DFT results

TiNiSi-type CoMnSi
functional: r²SCAN+DMFT at 600 K with a fixed double counting, paramagnetic, from the conductivity under 0.5 eV
DMFT plasma energy from the partial conductivity sum rule with a cutoff of 0.5 eV: 3.38 eV

Ca10Bi4O3 (calcium bismuth oxide) (I4/mmm, no. 139)
functional: Eliashberg theory (on r²SCAN's linear response, with PBEsol's spin-orbit correction)
electronic heat capacity coefficient calculated with r2SCAN, after any correction for spin-orbit interaction: 22.31 mJ/(mol K²)
r2SCAN superconducting critical temperature from the anisotropic Eliashberg equations with any spin–orbit coupling (SOC) correction applied: 0.1 K
λep (r2SCAN, with any SOC correction): 0.30
Tc from the isotropic Eliashberg equations using r2SCAN with any SOC correction applied: 0.0 K
λep⟨(ħω)²⟩: 114 meV²
α²F-weighted log-average phonon energy from r2SCAN, including any correction for SOC: 13.9 meV

YInS3 (yttrium indium sulfide) (Cmc2_1, no. 36), (0 1 0)-oriented surface
functional: r²SCAN+rVV10
ionization potential: 6.91 eV

Nb5W intermetallic (Cmmm, no. 65)
functional: r²SCAN
net spin moment: 0.00 μ_B/atom

SbSe6Te2 (P-31m, no. 162)
functional: r²SCAN+rVV10, for the best-conducting or the mean polarisation
photon energy at which the imaginary part of the interband dielectric function reaches 1 (highest-conductivity polarization or polarization average): 0.34 eV

Cr3Si-type Nb3Sb, (1 0 0)-oriented surface
functional: r²SCAN
specific surface energy: 2.16 J m-2

tetragonal Cr2CuO4 (I4_1/amd, no. 141)
functional: r²SCAN+U
formation energy from the elements: -1.92 eV atom⁻¹
measured: formation enthalpy -1293.3 kJ/mol, or -1.9149 eV/atom (tetragonal, 298 K)

Li4Mn3Ti5O16 (Cm)
functional: r²SCAN+U
remark: the magnetic order is undecided
net spin moment: 0.18 μ_B/atom

CsHgTl intermetallic (Pnma, no. 62)
functional: r²SCAN
formation energy from the elements: -0.21 eV atom⁻¹

Cr3La2O12SbSr2 (C2/m, no. 12)
functional: r²SCAN
remark: the magnetic order is undecided
largest atomic magnetic moment: 2.34 μ_B
magnetisation μ0M: 0.15 T
energy of the lowest non-ferromagnetic order relative to the ferromagnetic state: -68 meV per magnetic atom

AgMg2GaSe4 (I-42m)
functional: r²SCAN+rVV10
lattice thermal conductivity along the most conductive direction at 300 K (BTE, r2SCAN): 2.44 W/(m K)

TiS (P-6m2)
functional: r²SCAN
net spin moment: 0.00 μ_B/atom

Pt2SnBi3 intermetallic (P2_1, no. 4)
functional: r²SCAN+rVV10, from the optical spectrum
conduction-electron plasma energy: 3.29 eV

Ni3Si (Pm-3m)
functional: r²SCAN, from the Fermi surface
average unscreened plasma frequency: 1.96 eV

SiTe4Zn2 (I-4, no. 82), temperature: 600, bands: hse06, carriers: electrons, doping: 19
functional: AMSET without the carriers' screening of phonons (r²SCAN's bands fitted to HSE06's, with spin-orbit coupling)
Seebeck coefficient calculated with AMSET at 600 K and an electron concentration of 10¹⁹ cm⁻³: -345 uV/K

Na2UTeO7 (Ama2), temperature: 900, carriers: electrons, doping: 19
functional: r²SCAN
electron mobility μe at 900 K along the second-highest-mobility axis (AMSET): 0.0 cm²/(V s)
POP share of the total electron scattering rate at 900 K (pure crystal): 75 %
Fröhlich scattering rate for electrons in the pristine material at 900 K: 1054.5 per ps
AMSET carrier mobility at an n-type doping level of 10¹⁹ cm⁻³ and T = 900 K: 0.0 cm²/(V s)
n-type electrical conductivity from AMSET at a carrier density of 10¹⁹ cm⁻³ and T = 900 K: 0.00 S/cm
AMSET power factor at 900 K and optimal electron doping along the most favourable axis: 0.0 μW/(cm K²)

LaTc2Si2 (lanthanum technetium silicide) (Imma, no. 74)
functional: r²SCAN
formation energy from the elements: -0.64 eV atom⁻¹

HgTl5Te2 (mercury thallium telluride) (Pbam, no. 55)
functional: HSE06
calculated band gap: 0.00 eV

SrNb2O6 (strontium niobium oxide) (Pnma, no. 62), (0 1 0)-oriented surface
functional: r²SCAN
specific surface energy: 0.87 J m-2

Hf5O2 (hafnium oxide) (C2/c, no. 15), (0 0 1)-oriented surface
functional: r²SCAN
specific surface energy: 2.25 J m-2

GaV3O9 (C2/c)
functional: r²SCAN+U, harmonic
lowest optical phonon frequency at Γ from r2SCAN+U (negative if imaginary): 39 1/cm
ω_max(Γ) (r2SCAN+U, no LO-TO splitting): 1043 1/cm
minimum phonon frequency over cell-doubling q-points calculated with r2SCAN+U (negative values indicate imaginary modes): 22 1/cm
highest lattice vibrational frequency from r2SCAN with a Hubbard U correction: 1054 1/cm

Y2ZrO5 (yttrium zirconium oxide) (C2/m, no. 12)
functional: r²SCAN
formation energy from the elements: -3.78 eV atom⁻¹

Fe5Co (Cmmm), (041) surface
functional: r²SCAN
electron work function: 4.06 eV

In3AlSb4 (indium aluminum antimonide) (P-43m, no. 215)
functional: r²SCAN+rVV10
average volume per atom: 32.5 A^3/atom